Simulation summary

ordered CsBaAs₀.₅P₀.₅ (P4mm) by r2SCAN+rVV10 => calculated density 4.16 g cm⁻³, cohesive energy E_c 3.03 eV atom⁻¹